DFT results

formula, theory, remark, energy of Hf in the substitutional position above its ground-state configuration there [eV], "relative energy of the substitutional Hf–vacancy pair on Ir sites, referenced to the most stable Hf state there [eV]"
grain-boundary diffusion of Hf along the Σ11 (113)[1-10] symmetric tilt boundary of fcc Ir, RPBE, the same calculation in r2SCAN missed its lab check, 0.00, 0.75